DFT (r2SCAN) run on Mg2Al (Fddd) finished: ρ = 1.98 g/cm^3, energy relative to competing phases = 51 meV/atom, cohesive energy per atom = 2.30 eV atom⁻¹, electronic DOS g(EF) = 0.33 per eV per atom
r2SCAN+rVV10 run on K2BaO2 (P-3m1) finished: ρ = 3.96 g/cm^3, energy relative to competing phases = 40 meV/atom, cohesive energy per atom = 3.77 eV atom⁻¹
DFT (r2SCAN) run on Ti2BiO (Cmmm) finished: ρ = 6.69 g/cm^3, energy relative to competing phases = 98 meV/atom, cohesive energy per atom = 5.05 eV atom⁻¹, electronic DOS g(EF) = 0.34 per eV per atom
r2SCAN+rVV10 run on Cd3SnSF6 (Pc) finished: ρ = 6.01 g/cm^3, energy relative to competing phases = 57 meV/atom, cohesive energy per atom = 3.57 eV atom⁻¹
DFT (r2SCAN) run on YCo14Ni6Al2B6 (R3m) finished: ρ = 7.85 g/cm^3, energy relative to competing phases = 47 meV/atom, cohesive energy per atom = 5.17 eV atom⁻¹, electronic DOS g(EF) = 0.58 per eV per atom
DFT (r2SCAN) run on TaMo5N9 (Cm) finished: ρ = 7.82 g/cm^3, energy relative to competing phases = 12 meV/atom, electronic DOS g(EF) = 0.15 per eV per atom
r2SCAN+rVV10 run on W5Mo2Te14 (Ama2) finished: ρ = 8.50 g/cm^3, energy relative to competing phases = 41 meV/atom, cohesive energy per atom = 4.37 eV atom⁻¹
DFT (r2SCAN) run on BiNbO5 (Cc) finished: ρ = 7.08 g/cm^3, energy relative to competing phases = 155 meV/atom, cohesive energy per atom = 5.10 eV atom⁻¹
DFT (r2SCAN) run on Ni7H8 (Fm-3m) finished: ρ = 7.26 g/cm^3, energy relative to competing phases = 8 meV/atom, cohesive energy per atom = 3.42 eV atom⁻¹, electronic DOS g(EF) = 0.29 per eV per atom
DFT (r2SCAN) run on Ti3Ni (P42/nbc) finished: ρ = 5.45 g/cm^3, energy relative to competing phases = 39 meV/atom, cohesive energy per atom = 4.85 eV atom⁻¹, electronic DOS g(EF) = 0.92 per eV per atom
r2SCAN+rVV10 run on Rb3BiSe3 (R3m) finished: ρ = 4.58 g/cm^3, energy relative to competing phases = 75 meV/atom, cohesive energy per atom = 2.92 eV atom⁻¹
DFT (r2SCAN) run on Hf4Cd4InB6 (P3m1) finished: ρ = 10.23 g/cm^3, energy relative to competing phases = 41 meV/atom, cohesive energy per atom = 5.27 eV atom⁻¹, electronic DOS g(EF) = 0.24 per eV per atom
DFT (r2SCAN) run on Hf8C3N2 (C2/m) finished: ρ = 12.88 g/cm^3, energy relative to competing phases = 18 meV/atom, cohesive energy per atom = 7.61 eV atom⁻¹, electronic DOS g(EF) = 0.37 per eV per atom
hybrid DFT (HSE06) run on Sr2SbAs3O12 (P-31m) finished: ρ = 5.09 g/cm^3, energy relative to competing phases = 10 meV/atom
DFT (r2SCAN) run on Na2CuN (P-3m1) finished: ρ = 3.29 g/cm^3, energy relative to competing phases = 21 meV/atom, cohesive energy per atom = 2.74 eV atom⁻¹
r2SCAN+rVV10 run on NaSiO(OH)3 (R-3) finished: ρ = 2.26 g/cm^3, energy relative to competing phases = 16 meV/atom, cohesive energy per atom = 4.61 eV atom⁻¹
DFT (r2SCAN) run on Cu9O4 (R-3m) finished: ρ = 6.50 g/cm^3, energy relative to competing phases = 155 meV/atom, cohesive energy per atom = 3.89 eV atom⁻¹, electronic DOS g(EF) = 0.34 per eV per atom
r2SCAN+rVV10 run on Nb3Mo18Tc4S47 (Cm) finished: ρ = 4.93 g/cm^3, energy relative to competing phases = 66 meV/atom, cohesive energy per atom = 5.10 eV atom⁻¹
DFT (r2SCAN) run on PrNi9Si2 (I41/amd) finished: ρ = 8.22 g/cm^3, energy relative to competing phases = -32 meV/atom, electronic DOS g(EF) = 0.58 per eV per atom
r2SCAN+rVV10 run on PtZn2Ga (P63/mmc) finished: ρ = 10.64 g/cm^3, energy relative to competing phases = 9 meV/atom, cohesive energy per atom = 3.58 eV atom⁻¹, electronic DOS g(EF) = 0.20 per eV per atom
r2SCAN+rVV10 run on BaAgScTe3 (Cmcm) finished: ρ = 6.15 g/cm^3, energy relative to competing phases = 21 meV/atom, cohesive energy per atom = 4.20 eV atom⁻¹
DFT (r2SCAN) run on CrZr15O6N18 (R3) finished: ρ = 5.69 g/cm^3, energy relative to competing phases = 88 meV/atom, cohesive energy per atom = 6.88 eV atom⁻¹
DFT (r2SCAN) run on NaAu4In2 (I4/mmm) finished: ρ = 12.08 g/cm^3, cohesive energy per atom = 3.06 eV atom⁻¹, electronic DOS g(EF) = 0.308 per eV per atom
DFT (r2SCAN) run on Cs3Ir6Ge5Si (Imm2) finished: ρ = 8.64 g/cm^3, energy relative to competing phases = 46 meV/atom, cohesive energy per atom = 4.94 eV atom⁻¹, electronic DOS g(EF) = 0.53 per eV per atom